{"compound": "PdSi", "space_group": "Pnma", "system": "free-standing 0.47 nm diameter [010] nanowire, 4 atoms per repeat, as Pd2Si2", "method": "PBEsol + non-self-consistent spin-orbit coupling on rescaled r2SCAN geometries", "smeared DOS at EF (Fermi level inside the gap) [states/(eV atom)]": 0.0801}
{"compound": "Ti", "space_group": "#194", "system": "free-standing 0.67 nm thick (10-11) film, 6 atomic planes, both surfaces ending in Ti 0.37 Å above the adjacent plane as cut", "method": "RPBE on rescaled r2SCAN geometries", "remark": "functionals differ widely on its moments", "DOS at EF [states/(eV atom)]": 1.70}
{"compound": "Ta2Si", "space_group": "I4/mcm", "system": "free-standing 0.64 nm diameter [001] nanowire, 10 atoms per repeat, as Ta6Si4", "method": "RPBE on rescaled r2SCAN geometries", "remark": "functionals differ widely on its moments", "smeared DOS at EF (Fermi level inside the gap) [states/(eV atom)]": 0.0558}
{"compound": "Mo", "space_group": "#229", "system": "randomly placed F atoms on Mo sites, N_defects/N_sites = 12.0/100", "method": "PBEsol", "remark": "the lattice partly rebuilt itself on relaxing", "DOS at EF [states/(eV atom)]": 0.65}